First-principles data

Calculations on CrMnB (chromium manganese boride) (space group Ima2) with PBE yield a formation energy per atom of -0.39 eV atom⁻¹.
With r2SCAN+U, we obtain for AgTiF6 (silver titanium fluoride) (space group P-1) a largest site-resolved magnetic moment of 0.62 μB, a magnetization of 0.00 T and an energy of the lowest non-ferromagnetic order relative to the ferromagnetic state of -1 meV per magnetic atom.